DFT results

compound  space group  system  method  result
tetragonal CoPt4Ni4  I4/mmm, No. 139  Ag-for-Ni substitution, site fraction 1/12  PBEsol+DMFT  largest lasting moment of a d shell in the paramagnet 1.419 μB; largest instantaneous moment of a d shell 1.828 μB
(1 0 0) orthorhombic MnFe3Co surface  Imm2, No. 44  d_slab = 3.6 Å  PBEsol+DMFT  largest lasting moment of a d shell in the paramagnet 3.765 μB; largest instantaneous moment of a d shell 3.876 μB
Sc2Mn2CSi2  I4/mmm  Ti substituting for Sc, 1 in 10  PBEsol+DMFT  largest lasting moment of a d shell in the paramagnet 0.712 μB; largest instantaneous moment of a d shell 2.003 μB
(0 0 1) monoclinic RhNi5Cu6 surface  P2/m, No. 10  d_slab = 6.1 Å  PBEsol+DMFT  largest lasting moment of a d shell in the paramagnet 0.595 μB; largest instantaneous moment of a d shell 1.138 μB; mass enhancement of the quasiparticles 2.858
orthorhombic Ba2CuO3  Immm, No. 71  -  PBEsol+DMFT  largest lasting moment of a d shell in the paramagnet 0.052 μB; largest instantaneous moment of a d shell 0.689 μB
monoclinic Pt7Ni5  P2/m, No. 10  -  PBEsol+DMFT  largest lasting moment of a d shell in the paramagnet 0.393 μB; largest instantaneous moment of a d shell 1.071 μB
Mg2TiIn3S8  R-3m  Bi substituting for Mg, 1 in 4  PBEsol+DMFT  largest lasting moment of a d shell in the paramagnet 1.101 μB; largest instantaneous moment of a d shell 1.672 μB
cubic K2LaRuO6  Fm-3m, No. 225  Rb-for-K substitution, site fraction 1/6  PBEsol+DMFT  largest lasting moment of a d shell in the paramagnet 0.515 μB; largest instantaneous moment of a d shell 1.761 μB